First-principles data

Crystal; Space group; Method; Result
Rh7As5Se11; R3; r2SCAN; "density 7.62 g/cm³; energy above competing phases 2 meV/atom; cohesive energy 4.07 eV/atom"
NbGeSiP4; R3m; r²SCAN+D4; "density 3.82 g/cm³; states at Fermi level 0.316 per eV per atom"
Sn2Cs4Br3Cl9; Amm2; r2SCAN; "density 3.68 g/cm³; energy above competing phases 3 meV/atom; cohesive energy 3.09 eV/atom"
Ti3BeB5; R32; r2SCAN; "density 4.30 g/cm³; energy above competing phases 24 meV/atom; cohesive energy 6.37 eV/atom; states at Fermi level 0.22 per eV per atom"